Simulation summary

| crystal | space group | system | functional | remark | result |
|---|---|---|---|---|---|
| bare 4H-SiC(11-20) | - | C atom (bonded to 2 O and C, and to C of the surface) of intact adsorbed acetic acid, coverage 0.93 per nm² | r2SCAN ΔSCF on r2SCAN+rVV10 geometries | not checked against measurements; at best metastable, as a reacted form is lower | core-level C 1s binding-energy shift (relative to C bonded to 2 O and C in gaseous AcOH) -1.78 eV; initial-state part of the C 1s shift (relative to C bonded to 2 O and C in gaseous AcOH) 0.98 eV; final-state (screening) part of the C 1s shift (relative to C bonded to 2 O and C in gaseous AcOH) -2.76 eV |
| diffusion of the interstitial N along the coincidence interface of tetragonal MoSi2(110) with Ta-terminated WC-type TaN(0001) | - | matched at 4:9 surface cells, rotated by 0.1°, TaN strained by 2.8% and 2.5% | r²SCAN | this method missed its lab check; an idealized interface | migration barrier (along [-111]) 2.34 eV; migration barrier (in the plane, perpendicular to [-111]) 2.55 eV; migration barrier in the easiest direction minus the bulk's 1.38 eV; migration barrier in the easiest direction minus the bulk's, plus the segregation energy -3.08 eV |
| Al3Pd2 | No. 164 | free-standing 1.9 nm thick (10-10) film, 16 atomic layers, both faces Al-terminated | PBEsol on rescaled r2SCAN geometries | - | density of states at the Fermi level 0.233 states/(eV atom) |
| fluorinated monoclinic HfO2(-111), with 18.3 F per nm² | - | F atom (bonded to W; F-W 1.82 Å) of intact adsorbed WF6, coverage 0.76 per nm² | r2SCAN ΔSCF on r2SCAN+rVV10 geometries | its lab check passed, but had no case like this; the surface is metastable, as it has a lower form; a bond of the surface opens; less sure, as electrons probably drifted into a level that the hole pulls down | core-level F 1s binding energy (from the vacuum level of the adsorbate-free surface, calibrated to one measured line) 693.83 eV |
| HCHO(ad) → CH2(ad) + O(ad) on EtCp/Rh(111) (EtCp precoverage 1.9 × 10¹⁴ cm⁻²) | - | 1.57 nm² cell | optB88-vdW//rev-vdW-DF2 | not checked against measurements | reaction energy (each species adsorbed separately) -0.08 eV |
| breaking by HF2⁻ in the presence of NH4⁺, in water, of the Si-Si bond of a corner SiH-Si on a ten-atom silicon cage capped with H (a (111)-face cluster model of silicon) | - | 3 further explicit waters, etchant at 1 mol/L, its parts already together, associative path | LC-ωPBE-D3(BJ)/SMD//B3LYP-D4 | this method missed its lab check; no saddle was found, so a constrained structure stands in for it | Gibbs energy of the second transition state relative to the separated reactants (Si-Si breaks, 25 °C) 140.8 kJ/mol |
| amorphous InGaZnO4 | - | O atom (bonded to 2 In, 1 Ga and 1 Zn; 3.65 Å from the defect) at an O vacancy with one H 2.3 Å away (charge -1; as H on metal; the missing O was bonded to 1 In and 2 Ga; the metals nearest to the vacant site are Ga at 1.5 Å, Zn at 1.6 Å, Zn at 2.3 Å, Ga at 2.5 Å and Ga at 3.0 Å) | r²SCAN | not checked against measurements; a learned potential made the glass; metals trap two of the electrons, and in HSE06 such forms are almost never as stable as charge +1; without the cell's charged background, about 0.2 eV higher per unit of positive charge; with the core hole its sign may differ | initial-state O 1s binding-energy shift (relative to its element's mean in the defect-free film) 0.06 eV; initial-state O 1s binding-energy shift (relative to the same atom without the defect) 0.10 eV |
| orthorhombic Hf0.5Zr0.5O2(100) on amorphous SiO2 | - | Hf atom (bonded to 7 O at 2.02 to 2.50 Å and 1 Cl at 2.52 Å; bonded to the added Cl; 0.7 Å into the orthorhombic Hf0.5Zr0.5O2 from the interface) at an O vacancy with added Cl (charge +1; 0.6 Å into the orthorhombic Hf0.5Zr0.5O2 from the interface) in a stack | HSE06 ΔSCF | atoms' shifts narrowly missed their lab check; one small model of the interface; the alloy is an ordered stand-in; the frozen core made Hf's shifts 21% too large in test molecules | core-level Hf 4f binding-energy shift (relative to the mean line inside the orthorhombic Hf0.5Zr0.5O2 without the defect) 0.91 eV |